First-principles data

compound  space group  case  theory  remark  result
SnSi4C5  R3m  -  HSEsol  -  calculated maximum bandgap in the neighbourhood of the Fermi energy 1.841 eV; calculated energy gap between occupied and unoccupied states 1.841 eV
rock-salt LaSe  Fm-3m  (001) surface, 18.3 Å film  PBE+SOC  -  DOS within ~0.2 eV of EF 0.590 states/eV per atom
D019 YAl3  P63/mmc  (0001) surface, 9.1 Å film  PBE  -  DOS within ~0.2 eV of EF 0.682 states/eV per atom
Mg3CdS4  R3m  indium incorporated on the cadmium sublattice (In(Cd)), doped at 1 in 4, biaxially strained by -1.5% in the (111) plane  PBEsol  -  calculated maximum bandgap in the neighbourhood of the Fermi energy 2.108 eV; calculated energy gap between occupied and unoccupied states 0.000 eV
SnPtS2Se2  Pm  freestanding sheet, 3L  HSE06@PBE  doubtful  ionisation energy 5.57 eV
CoNiGeSi  P2_1  -  PET-OMat-S (machine-learned potential)  -  lowest optical-branch frequency at the BZ center (negative for an imaginary mode) 125.6 1/cm
orthorhombic RuB2(100)  -  7.1 Å thick  MACE-MPA-0 (machine-learned potential)  -  surface energy 2.41 J m⁻²
TaSiC2  R3m  neutral hydrogen at an interstitial site (H(i)), 28-atom simulation cell, with respect to the elemental phases  SevenNet-l3i5 (machine-learned potential)  -  formation energy E_f 0.74 eV